1. film of TiSi (210) on Mo₅Ge₃ (100): r2SCAN+rVV10 work of separation 2.25 J/m², shortest distance across 2.36 Å, contact potential 0.341 eV
2. film of Ta₂N (0001) on Au (111), coincidence cell 2: r2SCAN+rVV10 work of separation 4.00 J/m², shortest distance across 2.66 Å, contact potential -0.277 eV